Calculated properties

compound; space group; functional; result
ScTe2Tl; R-3m; r2SCANh; energy gap at the r²SCANh level 0.65 eV
FeMo3S4; P-1; r2SCANh; "energy gap at the r²SCANh level 1.00 eV; difference between the direct and fundamental band gaps (r2SCANh) 0.08 eV"
As4FeGa3; P-4m2; r2SCANh; "energy gap at the r²SCANh level 1.46 eV; difference between the direct and fundamental band gaps (r2SCANh) 0.03 eV"